{"compound": "CaPtGa", "space_group": "P6₃/mmc", "method": "hybrid DFT (HSE06)", "D(E) averaged from about 0.2 eV below to about 0.2 eV above E_F [states/eV per atom]": 0.490}
{"compound": "TiPtSSe3", "space_group": "Pm", "system": "+1.5% biaxial strain in the (100) plane", "method": "rVV10", "D(E) averaged from about 0.2 eV below to about 0.2 eV above E_F [states/eV per atom]": 0.138, "strain-induced change in total energy [meV atom⁻¹]": 3.945, "mean biaxial stress (tension positive) [GPa]": 1.892}
{"compound": "Ti₂Se", "space_group": "P4/nmm", "method": "DFT (r2SCAN)", "D(E) averaged from about 0.2 eV below to about 0.2 eV above E_F [states/eV per atom]": 0.870, "directionally averaged bare plasma frequency [eV]": 2.606, "basal-plane Drude plasma energy ħω_p [eV]": 3.138, "Drude plasma energy ħω_p along the c axis [eV]": 0.818, "orientation-averaged ρλ product [10⁻¹⁶ Ω m²]": 22.79, "ρ_0λ within the basal plane [10⁻¹⁶ Ω m²]": 15.70}
{"compound": "cubic perovskite BaMoO3", "space_group": "Pm-3m", "system": "-0.5% uniaxial strain along [001]", "method": "hybrid DFT (HSE06)", "D(E) averaged from about 0.2 eV below to about 0.2 eV above E_F [states/eV per atom]": 0.318, "strain-induced change in total energy [meV atom⁻¹]": 0.100, "applied uniaxial stress (σ > 0 for tension) [GPa]": -0.623}
{"compound": "YAl2", "space_group": "P6/mmm", "method": "DFT (PBEsol)", "D(E) averaged from about 0.2 eV below to about 0.2 eV above E_F [states/eV per atom]": 0.408, "Fermi velocity averaged over the Fermi surface [10⁵ m/s]": 5.770}
{"compound": "Cr7Ge", "space_group": "Pm-3", "method": "hybrid DFT (HSE06)", "D(E) averaged from about 0.2 eV below to about 0.2 eV above E_F [states/eV per atom]": 0.436}
{"compound": "Si7C", "space_group": "Amm2", "system": "on the lattice of Ge7C", "method": "DFT (r2SCAN)", "D(E) averaged from about 0.2 eV below to about 0.2 eV above E_F [states/eV per atom]": 0.048}
{"compound": "BaMg₂Cu₂", "space_group": "I4/mmm", "system": "+1.5% uniaxial strain along [001], other dimensions held", "method": "hybrid DFT (HSE06)", "D(E) averaged from about 0.2 eV below to about 0.2 eV above E_F [states/eV per atom]": 0.462, "strain-induced change in total energy [meV atom⁻¹]": 0.786, "applied uniaxial stress (σ > 0 for tension) [GPa]": 0.728}